* CaSrFeBiO6 in F-43m: DFT-PBEsol (remark: not the ground state) magnetic moment 0.3 μB/atom
* NbIr$_{2}$RuO$_{8}$ in No. 35, +1.6% strain along [001], no Poisson relaxation: vdW-DF-cx magnetic moment 0.0 μB/atom
* NiPtFe$_{2}$ in No. 47: DFT-PBE magnetic moment 1.6 μB/atom
* InCrF4 in P-43m: DFT-PBEsol magnetic moment 0.5 μB/atom